DFT results

Calculations on the (100) surface of Cd2ZnSeTe2 [Cmc21] (6.6 Å film) with DFT (LDA) yield an electron affinity of 4.1 eV. Calculations on NbW3CN3 [P-6m2] with vdW-DF3-opt1 yield a density of states within about 0.4 eV of the Fermi level of 0.354 states/eV per atom.